Calculated properties

Formula	Space group	Case	Method	Remark	Result	measured
Na4AsBr	I4/mmm	substitutional tellurium impurity at the bromine site (TeBr), substituted fraction x = 1/4	PBEsol	doubtful	cell spin magnetic moment 0.406 Bohr magnetons; maximum site-projected spin moment 0.059 Bohr magnetons	-
Nb3CN2	P-6m2	neutral niobium vacancy (VNb) (next to 6 N), 24-atom cell, chemical potentials of the pure elements	SCAN	doubtful: it includes the strain energy of another functional's geometry	defect formation enthalpy ΔH_f 3.99 eV	-
Nb5V2	C2/m	(100) surface, 13.9 Å film	PBEsol	-	mean density of states in a window of roughly ±0.2 eV centred on E_F 1.308 states/eV per atom	-
TaTiGe2Si2	C2	(100) surface plane, film thickness 4.3 Å	WC	-	electron work function 4.32 eV	-
AlCdTi4C2	P-6m2	neutral carbon-on-aluminum antisite (CAl), 32-atom cell, chemical potentials of the pure elements	PBE	-	defect formation enthalpy ΔH_f 3.36 eV	-
Nb5TaN6	R32	-	MACE-MPA-0 (machine-learned potential)	-	E_form -1.09 eV per atom	-
GaP	-	(110) film, about 10 Å thick, with As for the outermost P	PBE+D3(BJ)	-	E_vac − E_VBM 4.79 eV	-
CoFe	R-3m	(11-20) surface, 5.0 Å film	PBEsol	-	mean nearest-neighbour (NN) spacing 2.386 Å; slab thickness between the outermost nuclei 3.697 Å; shortest nearest-neighbor distance 2.365 Å	-
Ni20Fe3B6	Fm-3m	-	PBE	-	maximum site-projected spin moment 3.134 Bohr magnetons	-
rock-salt zirconium nitride	Fm-3m	(001) surface plane, film thickness 4.6 Å	PBE	-	mean density of states in a window of roughly ±0.2 eV centred on E_F 0.491 states/eV per atom	-
Al2Ga2NP3	Cm	-	RPBE	-	computed E_gap 1.08 eV	-
wurtzite silicon carbide	-	(10-10) surface plane, hydrogen-terminated film, 10.7 Å thick	HSE06@PBE	-	electron affinity χ 1.81 eV	-
Sn2SeSTe2	-	two-dimensional (2D) nanosheet	r2SCAN+D3(BJ)	-	computed E_gap 0.00 eV	-
CrB-type calcium monosilicide	Cmcm	(100) surface plane, film thickness 13.5 Å	rVV10	doubtful: it includes the strain energy of another functional's geometry	γ_surf 1.13 J m⁻²	-
niobium pentoxide	Pmmn	(010) surface plane, film thickness 12.9 Å	r2SCAN	-	E_vac − E_VBM 6.09 eV	Nb2O5 (phase not stated): ionisation energy = 7.79 eV
lithium scandate	P41212	(001) surface plane, film thickness 4.9 Å	PBEsol	-	γ_surf 1.27 J m⁻²	-